Crystal & Case & Functional & Remark & Arrhenius activation energy of the reaction from the adsorbed state at 250 °C [eV] & log10 of the attempt frequency for reaction from the adsorbed state in s⁻¹ at 250 °C & lg(k/s⁻¹) for the reaction starting from the adsorbed state, 250 °C & Base-10 logarithm of the per-site forward rate in s⁻¹ at 250 °C, assuming no reverse reaction \\
\hline
methylated amorphous SiO2 (a model of SiOCH), with 2.8 Si-CH3 and 1.4 OH per nm², carrying the product of O-H* + Ru(EtCp)2 → O-Ru(EtCp)* + EtCpH & reaction Ru(EtCp)* + H2 → RuH(EtCp)* + H* (with that H on an atom that held the fragment), supercell area 1.45 nm², p_gas = 10 Pa & transition-state theory on r²SCAN+rVV10 & not checked against measurements; one patch of a glass that a learned potential made; the precursor's own reaction is doubtful; the slab may have a lower form & 0.93 & 13.2 & 4.2 & -1.9 \\